Computed values

Formula	Space group	Case	Method	Remark	Result
InGa2AlP4	P-4m2	uniaxial [001] strain of +4.5%, laterally clamped	PET-OMat-S (machine-learned potential)	-	energy relative to the unstrained cell 15.38 meV/atom; uniaxial stress, positive in tension 4.850 GPa
NbWS3Se	P3m1	biaxial ε∥ = -2.4%, (0001) plane	PBE+D3(BJ)	-	energy relative to the unstrained cell 18.16 meV/atom; mean in-plane stress, positive in tension -6.645 GPa
LiInO2	I41/amd	+3.6% biaxial strain in the (001) plane, other dimensions held	LDA	-	energy relative to the unstrained cell 26.56 meV/atom; mean in-plane stress, positive in tension 9.964 GPa
pyrophanite (MnTiO3)	-	biaxial ε∥ = -4.5%, (0001) plane	PET-OMat-S (machine-learned potential)	-	energy relative to the unstrained cell 51.80 meV/atom; mean in-plane stress, positive in tension -16.83 GPa
SnGe3	P-6m2	+1% biaxial strain in the (0001) plane	r²SCAN	-	energy relative to the unstrained cell 1.878 meV/atom; mean in-plane stress, positive in tension 1.367 GPa
GaSb	-	under uniaxial strain of +2% in the [001] direction	PBE+D3(BJ)	-	energy relative to the unstrained cell 1.916 meV/atom; uniaxial stress, positive in tension 1.106 GPa
Cd4Hg2SeS5	P3m1	biaxial ε∥ = +3%, (11-20) plane	HSEsol	doubtful: it includes the strain energy of another functional's geometry	energy relative to the unstrained cell 15.67 meV/atom
trigonal Ge2Bi2Te5	-	biaxial ε∥ = -1.5%, (0001) plane	LDA	-	energy relative to the unstrained cell 3.592 meV/atom; mean in-plane stress, positive in tension -1.314 GPa